First-principles data

OH-terminated α-cristobalite SiO2(101) with 4.9 single Si-OH groups per nm², band of the bend of OH bonded to Si (mixed with the Si-O stretch of OH bonded to Si; motion of the slab's own bonds; the lower in wavenumber of 2 such; one mode per cell) at the reacting site before the step O-SiMe3* + Si2Cl6 → O-Si(SiCl3)Cl2* + SiMe3Cl (earlier: SiMe3(NMe2) binds at O-H and loses NMe2 as HNMe2; SiCl3 = trichlorosilyl), 1.6 nm² cell; r2SCAN+rVV10 (remark: not checked against measurements); infrared intensity (per cell, field normal to the surface): 0.7 km/mol